Within HSE, the (101) surface of U3Si (I4/mcm) (7.3 Å film) is found to have a theoretical energy band gap of 0.00 eV. Measurements on bulk U3Si (I4/mcm) find a band gap of 0 eV (metallic, no gap).
Within GW (G0W0@PBEsol), wolframite-type GaNbO4(010) (t_film = 11.1 Å) is found to have a theoretical energy band gap of 4.73 eV.
Within GGA-PBEsol, a neutral vacant palladium site (site 6 of 7) in BiPd14Pt (Amm2, No. 38) (supercell of 32 atoms) is found to have an average DOS within approximately ±0.4 eV of the Fermi level of 1.478 states/eV per atom.
Within HSE, a substitutional iridium impurity at the ruthenium site in AgNiRu2 (Cmmm, No. 65) (1/18 substitution) (remark: doubtful: the cells may differ in a second way, such as a distortion that only some of them made, so their differences needn't come from the stated change) is found to have an average DOS within approximately ±0.4 eV of the Fermi level of 0.730 states/eV per atom.
A substitutional bismuth impurity at the tungsten site (site 1 of 3) in N4VW3 (Pmm2, No. 25) (1/12 substitution) was studied in GGA-PBEsol, where its average DOS within approximately ±0.4 eV of the Fermi level equals 0.467 states/eV per atom.
W substituting for Ti (site 1 of 3) in TaTi5C4Si2 (P-3m1) (1 in 20) was studied in r²SCAN, where its substitution energy equals 1.39 eV.
A substitutional nickel impurity at the silver site in AgCdLaP2 (P3m1, No. 156) (1/9 substitution) was studied in SCAN+rVV10 (remark: doubtful: it includes the strain energy of another functional's geometry), where its substitution energy equals 0.40 eV.
Within GGA-PBEsol, AsEuRbS3 (P21/c, No. 14) is found to have a maximum atom-resolved spin moment of 6.776 μB.